First-principles data

- VMoF6 (space group R-3), at 600 K: r2SCAN+U frequency below which heat is carried (50%) 66 cm-1, frequency below which heat is carried (90%) 207 cm-1
- CaMgGe2O6 (space group C2/c), at 300 K: r²SCAN frequency below which heat is carried (50%) 73 cm-1, frequency below which heat is carried (90%) 227 cm-1
- ZnAl4As4Se (space group R3m), at 600 K: r²SCAN frequency below which heat is carried (50%) 69 cm-1, frequency below which heat is carried (90%) 130 cm-1
- Ba3TeSe2 (space group P-3m1, trigonal), at 600 K: r2SCAN+rVV10 frequency below which heat is carried (50%) 49 cm-1, frequency below which heat is carried (90%) 86 cm-1
- RbMgBO3 (space group P213, cubic), at 300 K: r²SCAN frequency below which heat is carried (50%) 44 cm-1, frequency below which heat is carried (90%) 136 cm-1
- FeGa (space group R-3m, rhombohedral), at 600 K: r²SCAN frequency below which heat is carried (50%) 51 cm-1, frequency below which heat is carried (90%) 148 cm-1
- Y7ScO12 (space group C2/c, monoclinic), at 300 K: r²SCAN frequency below which heat is carried (50%) 67 cm-1, frequency below which heat is carried (90%) 137 cm-1
- Sr3In2As4 (space group Pnnm, orthorhombic), at 600 K: r2SCAN+rVV10 frequency below which heat is carried (50%) 39 cm-1, frequency below which heat is carried (90%) 110 cm-1
- Mg2Se3O8 (space group C2/c, monoclinic), at 300 K: r²SCAN frequency below which heat is carried (50%) 47 cm-1, frequency below which heat is carried (90%) 246 cm-1
- Ca6CoN5 (space group P63/mcm, hexagonal), at 600 K: r²SCAN frequency below which heat is carried (50%) 80 cm-1, frequency below which heat is carried (90%) 217 cm-1
- MgVO(AsO4) (space group P212121, orthorhombic), at 600 K: r²SCAN frequency below which heat is carried (50%) 71 cm-1, frequency below which heat is carried (90%) 366 cm-1
- BaMn(PO4)2 (space group P-3, trigonal), at 600 K: r2SCAN+U frequency below which heat is carried (50%) 83 cm-1, frequency below which heat is carried (90%) 427 cm-1
- CoCr2Se3S (space group Cm, monoclinic), at 600 K: r²SCAN frequency below which heat is carried (50%) 59 cm-1, frequency below which heat is carried (90%) 130 cm-1
- Ag2GeTe3 (space group Cmc21, orthorhombic), at 300 K: r2SCAN+rVV10 frequency below which heat is carried (50%) 22 cm-1, frequency below which heat is carried (90%) 81 cm-1
- BaTiN2 (space group P4/nmm), at 600 K: r²SCAN frequency below which heat is carried (50%) 72 cm-1, frequency below which heat is carried (90%) 454 cm-1
- Sr6SeS5 (space group C2/m), at 300 K: r2SCAN+rVV10 frequency below which heat is carried (50%) 53 cm-1, frequency below which heat is carried (90%) 118 cm-1
- TiVN2 (space group P4/mmm, tetragonal), at 300 K: r²SCAN frequency below which heat is carried (50%) 133 cm-1, frequency below which heat is carried (90%) 222 cm-1
- alpha-VO(TeO3) (space group P21/c, monoclinic), at 300 K: r2SCAN+U frequency below which heat is carried (50%) 55 cm-1, frequency below which heat is carried (90%) 178 cm-1
- Sr3AlSb3 (space group Cmce, orthorhombic), at 600 K: r2SCAN+rVV10 frequency below which heat is carried (50%) 31 cm-1, frequency below which heat is carried (90%) 79 cm-1
- CsNdZnTe3 (space group Cmcm, orthorhombic), at 300 K: r2SCAN+rVV10 frequency below which heat is carried (50%) 31 cm-1, frequency below which heat is carried (90%) 86 cm-1
- Pr3Si2S8I (space group C2/c), at 300 K: r²SCAN frequency below which heat is carried (50%) 33 cm-1, frequency below which heat is carried (90%) 114 cm-1
- AlSe (space group P63/mmc, hexagonal), at 300 K: r2SCAN+rVV10 frequency below which heat is carried (50%) 69 cm-1, frequency below which heat is carried (90%) 113 cm-1
- InAlTeO6 (space group P-31c, trigonal), at 300 K: r²SCAN frequency below which heat is carried (50%) 81 cm-1, frequency below which heat is carried (90%) 199 cm-1
- wurtzite CdO, at 300 K: r²SCAN frequency below which heat is carried (50%) 59 cm-1, frequency below which heat is carried (90%) 128 cm-1